DFT results

CaF2-type nickel disilicide, Mn replacing Ni (MnNi) by PBEsol (remark: not checked against measurements) => relaxation volume ΔV_rel -4.8 Å3, slope of the defect formation energy versus biaxial strain in the (001) plane (tensile positive) 27 meV/%, slope of defect formation energy vs. axial tensile strain, uniaxial stress in the [100] direction 8 meV/%
titanium monosilicide (Pnma), diffusion of interstitial F, at the highest-energy saddle point for 3D diffusion, F coordinated by 1 Si and 2 Ti by r2SCAN (remark: rough, from a coarse k-mesh) => relaxation volume ΔV_rel 14.5 Å3
hexagonal lanthanum oxide (P-3m1), interstitial H atom next to an interstitial H atom (H_i–H_i), most stable geometry for each charge state by HSE06 (remark: not checked against measurements) => relaxation volume ΔV_rel of the 0 charge state 2.6 Å3, biaxial strain coefficient of the formation energy, (001) plane, tensile strain positive, charge state q = 0 -49 meV/%, dE_f/dε for uniaxial stress ∥ [100] (ε > 0 in tension, q = 0, min. over orientations) -19 meV/%, dE_f/dε for uniaxial stress ∥ [100] (ε > 0 in tension, q = 0, max. over orientations) -3 meV/%
IGZO (P2/m), In-site vacancy next to N replacing O (VIn–NO), cation-ordered cell, minimum-energy defect configuration for every charge state by HSE06 (remark: depends on the cell's size; not checked against measurements) => V_rel (q = +2, E_F = VBM) 15.8 Å3, Ω_rel for q = +2 with E_F at the conduction-band minimum 23.1 Å3, strain derivative of the defect formation energy, dE_f/dε, for biaxial tension in the (001) plane, q = +2, E_F at the VBM 220 meV/%, first derivative of the defect formation energy with respect to tensile strain, [100] uniaxial stress, q = +2, Fermi level pinned at the top of the valence band -5 meV/%
diamond cubic Si (Fd-3m), interstitial La, in the lowest form on its migration path by r2SCAN (remark: this method missed its lab check) => V_rel (q = +3, E_F = VBM) 39.2 Å3, Ω_rel for q = +3 with E_F at the conduction-band minimum 30.7 Å3
germanium-I, interstitial Cr atom (Cr_i), most stable geometry for each charge state by r2SCAN => V_rel (q = +1, E_F = VBM) 13.5 Å3, Ω_rel for q = +1 with E_F at the conduction-band minimum 21.0 Å3, strain derivative of the defect formation energy, dE_f/dε, for biaxial tension in the (001) plane, q = +1, E_F at the VBM -79 meV/%, first derivative of the defect formation energy with respect to tensile strain, [110] uniaxial stress, q = +1, Fermi level pinned at the top of the valence band -39 meV/%
Ni2Al3 (P-3m1), interstitial Cl atom (Cl_i) by r2SCAN (remark: a host atom left its site as it relaxed) => ΔV_rel, 180-site supercell 16.1 Å3, shortest defect–Al distance 2.16 Å, Bader charge of the Cl defect atom -1.16 e
hafnium silicate (I41/amd), Zn replacing Hf (ZnHf), most stable geometry for each charge state by HSE06 (remark: not checked against measurements) => V_rel (q = -2, E_F = VBM) 2.8 Å3, Ω_rel for q = -2 with E_F at the conduction-band minimum -5.1 Å3, strain derivative of the defect formation energy, dE_f/dε, for biaxial tension in the (001) plane, q = -2, E_F at the VBM 14 meV/%, first derivative of the defect formation energy with respect to tensile strain, [100] uniaxial stress, q = -2, Fermi level pinned at the top of the valence band 7 meV/%
zinc-blende SiGe (F-43m), interstitial Mn atom (Mn_i), atomically ordered alloy, minimum-energy site along the migration pathway by r2SCAN (remark: not checked against measurements) => V_rel (q = +1, E_F = VBM) 8.6 Å3, Ω_rel for q = +1 with E_F at the conduction-band minimum 5.8 Å3
2H-aluminum nitride, Al-site vacancy next to B replacing Al (VAl–BAl), most stable geometry for each charge state by DD-r²SCAN (remark: not checked against measurements) => V_rel (q = -1, E_F = VBM) -6.1 Å3, Ω_rel for q = -1 with E_F at the conduction-band minimum -13.1 Å3, strain derivative of the defect formation energy, dE_f/dε, for biaxial tension in the (001) plane, q = -1, E_F at the VBM -38 meV/%, dE_f/dε for uniaxial stress ∥ [100] (ε > 0 in tension, q = -1, E_F = E_VBM, min. over orientations) -41 meV/%, upper limit over orientations of the formation energy vs. tensile strain slope, uniaxial stress along [100], charge -1, Fermi energy at the valence band edge 10 meV/%
PtAl (P213), off-center O on the Al site by r2SCAN => ΔV_rel, 216-site supercell 2.9 Å3, shortest defect–Al distance 1.79 Å, O defect-atom offset from the site center, Δr 1.45 Å, Bader charge of the O defect atom -1.40 e
3C-silicon carbide, B replacing Si next to B replacing Si (BSi–BSi), most stable geometry for each charge state by HSE06 (remark: not checked against measurements) => V_rel (q = -1, E_F = VBM) -10.2 Å3, Ω_rel for q = -1 with E_F at the conduction-band minimum -9.8 Å3, minimum dE_f/dε over defect orientations for biaxial tensile strain in the (001) plane, q = -1, E_F at the VBM 181 meV/%, biaxial strain coefficient of the defect formation energy ((001) plane, tensile positive), highest value over all orientations, charge state -1, Fermi energy at the valence-band edge 205 meV/%, dE_f/dε for uniaxial stress ∥ [110] (ε > 0 in tension, q = -1, E_F = E_VBM, min. over orientations) 66 meV/%, upper limit over orientations of the formation energy vs. tensile strain slope, uniaxial stress along [110], charge -1, Fermi energy at the valence band edge 135 meV/%
zinc-blende gallium phosphide (F-43m), interstitial H atom (H_i), in the energetically most favorable arrangement on its migration route by PBEsol (remark: not checked against measurements) => V_rel (q = +1, E_F = VBM) 11.8 Å3, Ω_rel for q = +1 with E_F at the conduction-band minimum 8.4 Å3
o-hafnium oxide (Pca21), interstitial Al atom (Al_i), in the energetically most favorable arrangement on its migration route by HSE06 (remark: not checked against measurements) => V_rel (q = +1, E_F = VBM) 11.3 Å3, Ω_rel for q = +1 with E_F at the conduction-band minimum 12.7 Å3
monoclinic zirconia, Pt replacing Zr (PtZr), most stable geometry for each charge state by HSE06 (remark: not checked against measurements) => V_rel (q = +1, E_F = VBM) 0.4 Å3, Ω_rel for q = +1 with E_F at the conduction-band minimum -0.2 Å3
RuAl (Pm-3m), C trapped at a vacancy of Ru, C next to 2 Al and 3 Ru by r2SCAN (remark: rough, from a coarse k-mesh) => relaxation volume ΔV_rel 7.5 Å3
zirconium carbide (Fm-3m), H at a vacancy trap on the C sublattice, hydrogen with 6 Zr in its first coordination shell by r2SCAN (remark: rough, from a coarse k-mesh) => relaxation volume ΔV_rel 1.0 Å3
α-Al2O3 (R-3c), Si on Al's site next to a vacancy of Al, in its lowest form at each charge by DD-r²SCAN (remark: not checked against measurements) => V_rel (q = -2, E_F = VBM) 0.5 Å3, Ω_rel for q = -2 with E_F at the conduction-band minimum -15.6 Å3, strain derivative of the defect formation energy, dE_f/dε, for biaxial tension in the (001) plane, q = -2, E_F at the VBM -81 meV/%, first derivative of the defect formation energy with respect to tensile strain, [100] uniaxial stress, q = -2, Fermi level pinned at the top of the valence band -29 meV/%
wurtzite gallium nitride, Mn replacing Ga (MnGa), most stable geometry for each charge state by r2SCAN (remark: not checked against measurements) => V_rel (q = -1, E_F = VBM) 3.9 Å3, Ω_rel for q = -1 with E_F at the conduction-band minimum -1.8 Å3, strain derivative of the defect formation energy, dE_f/dε, for biaxial tension in the (001) plane, q = -1, E_F at the VBM -45 meV/%, first derivative of the defect formation energy with respect to tensile strain, [100] uniaxial stress, q = -1, Fermi level pinned at the top of the valence band -15 meV/%
diamond (carbon), interstitial H atom (H_i), most stable geometry for each charge state by HSEsol => relaxation volume ΔV_rel of the 0 charge state 4.8 Å3, biaxial strain coefficient of the formation energy, (001) plane, tensile strain positive, charge state q = 0 -252 meV/%, dE_f/dε for uniaxial stress ∥ [110] (ε > 0 in tension, q = 0, min. over orientations) -233 meV/%, dE_f/dε for uniaxial stress ∥ [110] (ε > 0 in tension, q = 0, max. over orientations) -17 meV/%
rock-salt magnesium oxide, N replacing O next to B replacing Mg (NO–BMg), most stable geometry for each charge state by HSE06 (remark: not checked against measurements) => relaxation volume ΔV_rel of the 0 charge state 3.1 Å3, minimum dE_f/dε over defect orientations for biaxial tensile strain in the (001) plane, charge state 0 -61 meV/%, upper bound over defect orientations of the formation energy change per unit tensile biaxial strain in the (001) plane, defect charge 0 -36 meV/%, dE_f/dε for uniaxial stress ∥ [110] (ε > 0 in tension, q = 0, min. over orientations) -52 meV/%, dE_f/dε for uniaxial stress ∥ [110] (ε > 0 in tension, q = 0, max. over orientations) 14 meV/%
beta-Ga2O3 (C2/m), interstitial Ti, in the lowest form on its migration path by HSE06 (remark: a rival form or path lies close; not checked against measurements) => V_rel (q = +4, E_F = VBM) 14.9 Å3, Ω_rel for q = +4 with E_F at the conduction-band minimum 44.6 Å3
cubic Y2O3 (Ia-3), F on O's site next to F on O's site, in its lowest form at each charge by r2SCAN (remark: not checked against measurements) => V_rel (q = -1, E_F = VBM) 10.1 Å3, Ω_rel for q = -1 with E_F at the conduction-band minimum 5.7 Å3
Nb (Im-3m), Cr on Nb's site by r2SCAN (remark: it's magnetic in only some functionals) => ΔV_rel, 216-site supercell -4.2 Å3, shortest defect–Nb distance 2.84 Å, Bader charge of the Cr defect atom -0.21 e, local magnetic moment of the Cr defect atom, positive when parallel to the cell's total moment 2.71 μ_B
fcc aluminum, interstitial H atom (H_i), in the energetically most favorable arrangement on its migration route by RPBE (remark: a rival form or path lies close; the same calculation in PBEsol missed its lab check) => relaxation volume ΔV_rel 4.5 Å3
α-quartz SiO2 (P3221), P on Si's site, in its lowest form at each charge by r2SCAN (remark: not checked against measurements) => V_rel (q = +1, E_F = VBM) -10.9 Å3, Ω_rel for q = +1 with E_F at the conduction-band minimum 4.0 Å3, strain derivative of the defect formation energy, dE_f/dε, for biaxial tension in the (001) plane, q = +1, E_F at the VBM 52 meV/%, dE_f/dε for uniaxial stress ∥ [100] (ε > 0 in tension, q = +1, E_F = E_VBM, min. over orientations) 9 meV/%, upper limit over orientations of the formation energy vs. tensile strain slope, uniaxial stress along [100], charge +1, Fermi energy at the valence band edge 28 meV/%
silver (Fm-3m), diffusion of interstitial H, rate-limiting transition state for 3D diffusion, H adjacent to 3 Ag by r2SCAN (remark: rough, from a coarse k-mesh) => relaxation volume ΔV_rel 2.6 Å3
β-silicon nitride (P63/m), antisite Si on the N sublattice next to B replacing Si (SiN–BSi), most stable geometry for each charge state by r2SCAN (remark: not checked against measurements) => V_rel (q = +1, E_F = VBM) 6.6 Å3, Ω_rel for q = +1 with E_F at the conduction-band minimum 8.9 Å3
boron nitride (F-43m), C replacing B (CB), most stable geometry for each charge state by DD-r²SCAN (remark: not checked against measurements) => V_rel (q = +1, E_F = VBM) -1.3 Å3, Ω_rel for q = +1 with E_F at the conduction-band minimum -0.7 Å3, strain derivative of the defect formation energy, dE_f/dε, for biaxial tension in the (001) plane, q = +1, E_F at the VBM 51 meV/%, first derivative of the defect formation energy with respect to tensile strain, [110] uniaxial stress, q = +1, Fermi level pinned at the top of the valence band 26 meV/%
wurtzite zinc oxide (P63mc), interstitial O (O_i), most stable geometry for each charge state by HSEsol (remark: not checked against measurements) => V_rel (q = +1, E_F = VBM) 13.7 Å3, Ω_rel for q = +1 with E_F at the conduction-band minimum 16.1 Å3, strain derivative of the defect formation energy, dE_f/dε, for biaxial tension in the (001) plane, q = +1, E_F at the VBM -159 meV/%, dE_f/dε for uniaxial stress ∥ [100] (ε > 0 in tension, q = +1, E_F = E_VBM, min. over orientations) -66 meV/%, upper limit over orientations of the formation energy vs. tensile strain slope, uniaxial stress along [100], charge +1, Fermi energy at the valence band edge -27 meV/%
hafnium disilicide (Cmcm), interstitial Hf (Hf_i) by r2SCAN (remark: another form may be the real one) => ΔV_rel, 216-site supercell 28.3 Å3, shortest defect–Si distance 2.62 Å, Bader charge of the Hf defect atom 0.90 e
cobalt aluminide (Pm-3m), S at a vacancy trap on the Al sublattice, sulfur with 8 Co and 6 Al in its coordination shell by r2SCAN (remark: run without spin, though r2SCAN would give the crystal moments; rough, from a coarse k-mesh) => relaxation volume ΔV_rel -0.8 Å3